DFT results

orthorhombic HfRu (Cmmm, no. 65), Au-for-Ru substitution, -2% biaxial strain in the (110) plane, 1/16 doping by PBEsol → density of states within about 0.4 eV of the Fermi level 0.391 states/eV per atom
cubic SrCaCrReO₆ (F4̄3m, no. 216) by PBE (remark: doubtful) → density of states within about 0.4 eV of the Fermi level 0.229 states/eV per atom, spin polarisation near the Fermi level -83.54 %, largest spin moment on one atom 1.978 μB
rhombohedral Hf₂Zr₃Al (R32, no. 155) by LAK → density of states within about 0.4 eV of the Fermi level 0.733 states/eV per atom
rhombohedral TiCrC₂ (R3̄m, no. 166), Ta-for-Ti substitution, 1 out of 7 by rev-vdW-DF2 → density of states within about 0.4 eV of the Fermi level 0.557 states/eV per atom
Sn2Ge2C (Cm) by AM05 (remark: doubtful) → density of states within about 0.4 eV of the Fermi level 0.147 states/eV per atom
ZrTi2 (P-6m2), Ta substituting for Zr, 1 in 12 by r2SCAN → density of states within about 0.4 eV of the Fermi level 1.078 states/eV per atom
rhombohedral In₄P₃As (R3̄m, no. 166), neutral interstitial O, 32-atom supercell by PBEsol → density of states within about 0.4 eV of the Fermi level 0.372 states/eV per atom
monoclinic Pd₂IrNiSi₈ (P2/m, no. 10) by LAK → density of states within about 0.4 eV of the Fermi level 0.201 states/eV per atom
trigonal TaSi₄C₅ (P3m1, no. 156), neutral Si-on-Ta antisite, 40-atom supercell by GFN1-xTB (tight binding) → density of states within about 0.4 eV of the Fermi level 0.159 states/eV per atom
orthorhombic Ni₄CuAuIn₆ (Immm, no. 71) by PBE (remark: doubtful: the average over energy may be far from the value at the Fermi level itself, and can even change the other way) → density of states within about 0.4 eV of the Fermi level 0.480 states/eV per atom
trigonal TiOsP (P31m, no. 157), neutral vacancy on the P sublattice (next to 6 Os and 3 Ti), 27-atom supercell by PBE → density of states within about 0.4 eV of the Fermi level 0.522 states/eV per atom
tetragonal Re₂RuB₂ (P4/mbm, no. 127) by AM05 → density of states within about 0.4 eV of the Fermi level 0.591 states/eV per atom
delafossite PdCoO₂, Fe-for-Co substitution, doped with 14.3% iron by LDA → density of states within about 0.4 eV of the Fermi level 0.411 states/eV per atom, spin polarisation near the Fermi level -23.70 %, largest spin moment on one atom 0.836 μB
monoclinic Ba₃SrHg₂Bi₄ (Cm, no. 8) by PBEsol → density of states within about 0.4 eV of the Fermi level 0.259 states/eV per atom, energy of mixing from Ba2HgBi2 and Sr2HgBi2 in the Ibam structure 5.527 meV/atom
NbP (P-6m2), under +1.5% of biaxial strain in the (0001) plane by PBEsol → density of states within about 0.4 eV of the Fermi level 0.334 states/eV per atom
monoclinic HfTi₃N₄ (C2/m, no. 12), O-for-N substitution (next to 2 Hf and 4 Ti), doped with 12.5% oxygen by LDA → density of states within about 0.4 eV of the Fermi level 0.376 states/eV per atom
cubic LaIn₃ (Pm3̄m, no. 221) by PBE → density of states within about 0.4 eV of the Fermi level 0.494 states/eV per atom
Mn₂AlB₂ MAB phase, Fe-for-Mn substitution, 1 out of 10 by PBE → density of states within about 0.4 eV of the Fermi level 0.548 states/eV per atom, spin polarisation near the Fermi level 24.30 %, net spin moment of the cell 5.219 μB, largest spin moment on one atom 1.313 μB
cubic PdSe₂ (Pa3̄, no. 205), Bi-for-Se substitution, doped with 6.25% bismuth by rVV10 → density of states within about 0.4 eV of the Fermi level 0.565 states/eV per atom
KInSn (F-43m) by optB88-vdW → density of states within about 0.4 eV of the Fermi level 0.180 states/eV per atom
orthorhombic TiNbGe₂ (Cmmm, no. 65), Ta-for-Ti substitution, doped with 25% tantalum by PBE → density of states within about 0.4 eV of the Fermi level 0.536 states/eV per atom
Co3Cu (Pm-3m) by AM05 → density of states within about 0.4 eV of the Fermi level 1.246 states/eV per atom, spin polarisation near the Fermi level -72.54 %, largest spin moment on one atom 1.702 μB
TaNb3O8 (Pmmm) by r2SCAN → density of states within about 0.4 eV of the Fermi level 0.428 states/eV per atom
cubic VGe₃ (Pm3̄n, no. 223), Al-for-Ge substitution, 1 out of 24 by PBE → density of states within about 0.4 eV of the Fermi level 0.613 states/eV per atom, spin polarisation near the Fermi level -9.98 %, net spin moment of the cell 13.61 μB, largest spin moment on one atom 1.491 μB
TiSSe (P-6m2) by GFN1-xTB (tight binding) (remark: doubtful: it relaxed to a cell whose proportions differ from the given one's by over 8%) → density of states within about 0.4 eV of the Fermi level 0.884 states/eV per atom
tetragonal HfTaNbC₃ (I4mm, no. 107), W-for-Nb substitution, 1 out of 5 by RPBE → density of states within about 0.4 eV of the Fermi level 0.322 states/eV per atom
Bi2Te3-type In₂Te₃ by PBE+D3 → density of states within about 0.4 eV of the Fermi level 0.338 states/eV per atom
HfZr3CN3 (Amm2) by r2SCAN → density of states within about 0.4 eV of the Fermi level 0.269 states/eV per atom
6R-TaS2 (R3m), neutral Ta vacancy (site 1 of 2), 24-atom cell by vdW-DF → density of states within about 0.4 eV of the Fermi level 0.543 states/eV per atom
orthorhombic TiGeSi (F222, no. 22) by LDA → density of states within about 0.4 eV of the Fermi level 0.375 states/eV per atom
χ-WCo₃, vanadium-for-W substitution, 1 out of 6 by PBE (remark: doubtful: the average over energy may be far from the value at the Fermi level itself, and can even change the other way) → density of states within about 0.4 eV of the Fermi level 0.839 states/eV per atom, spin polarisation near the Fermi level -10.05 %
rhombohedral W₃Mo₄ (R3m, no. 160), Ta-for-W substitution (next to 4 Mo and 4 W), 1 out of 12 by TPSS → density of states within about 0.4 eV of the Fermi level 0.528 states/eV per atom